Calculated properties

HSE predicts that C$_{32}$H$_{16}$B$_2$Co$_2$O$_8$ (P$\bar{1}$) (ε_[100] = +2.4%, uniaxial) has a calculated band gap of 2.71 eV.

HSE predicts that Ga$_4$B$_3$N$_6$P (R3m) (at the lattice parameters of Al$_4$B$_3$N$_6$P) has a calculated band gap of 1.71 eV.

HSE predicts that Sn$_2$Ag$_2$La (I4/mmm) has a calculated band gap of 0.00 eV.

HSE gives Sn$_3$Y (P4/mmm) a calculated band gap of 0.00 eV.

r2SCAN+D3(BJ) gives ordered Mg$_{0.5}$Zn$_{0.5}$O (Cm) a calculated band gap of 2.37 eV. When Mg0.5Zn0.5O (alloy) is measured, the band gap is 4.5 eV (film).

GGA-PBEsol gives Ti2V2Si2C (Cm) (at 6 GPa) a calculated band gap of 0.00 eV.

LDA (VWN) predicts that Ga$_2$ZnCu$_9$ (P4/mmm) has a calculated band gap of 0.00 eV.

DD-r2SCANH gives C10H18 (P21/c) a calculated band gap of 9.56 eV.